DFT results

Calculations on the reaction Si(CH3)3(OC(CH3)(CHC(CH3)(O)))* → Si(CH3)2(OC(CH3)(CHC(CH3)(O)))* + CH3* on Ir(111) with RPBE//rev-vdW-DF2 (remark: not checked against measurements) yield a reaction energy at infinite separation of the adsorbed species of -0.55 eV. Calculations on Al(C2H5)3* + TiCl4* -> Al(C2H5)3Cl* + TiCl3* on γ-TiAl(110) with Al termination with harmonic transition-state theory on RPBE//rev-vdW-DF2 yield a log10(kf/s⁻¹) at 200 °C, per site at unit coverages of 3.5, a log10(kf/s⁻¹) at 300 °C, per site at unit coverages of 5.3 and a log10(kf/s⁻¹) at 400 °C, per site at unit coverages of 6.6. With HSE06, we obtain for arsenic on the gallium site in CuAu-type GaInAs2 (atomically ordered alloy, global-minimum geometry for each charge state q) (remark: not checked against measurements) a (+2/+1) charge transition level above the VBM at -1.5% hydrostatic volume change of 0.277 eV, a (+2/+1) charge transition level above the VBM at +1.5% hydrostatic volume change of 0.266 eV, a (+2/+1) charge transition level above the VBM at -2% biaxial strain in the (001) plane of 0.228 eV, a (+2/+1) charge transition level above the VBM at +2% biaxial strain in the (001) plane of 0.270 eV, a charge-state transition level (+2/+1) referenced to the VBM under uniaxial stress along [100] of the tetragonal cell giving -1% strain of 0.217 eV and a charge-state transition level (+2/+1) referenced to the VBM under uniaxial stress along [100] of the tetragonal cell giving +1% strain of 0.237 eV. With CCSD(T)//ωB97X-D3(BJ), we obtain for gaseous Mo(allyl) (name: (allyl)molybdenum) (remark: not checked against measurements) a vertical ionization potential of 6.60 eV, an adiabatic ionization energy (AIE) of 6.07 eV and an EA (vertical) of 0.63 eV.